Calculated properties

With PBE0, we obtain for La2GaFeO6 [R-3, rhombohedral] (remark: not the ground state; without LO-TO splitting) a highest-frequency Γ mode without LO–TO splitting of 720 1/cm.